Computed values

r2SCAN+rVV10 run on polar o-ZrO2 with 6.25% of the cations replaced by In and 1.56% of the O sites left vacant as compensation, (111) film with ε_xx = ε_yy = 0% in the film plane, one Zr30In2O63 SQS supercell, homogeneous reversal, former spacer layers carrying the polarization afterwards and former polar layers acting as spacers (remark: this method missed its lab check; real films switch at far lower fields) finished: forward-switching intrinsic E_c, from the steepest gradient of the energy–polarization path = 8.2 MV/cm, homogeneous-switching coercive field from the path's steepest slope, backward = 7.7 MV/cm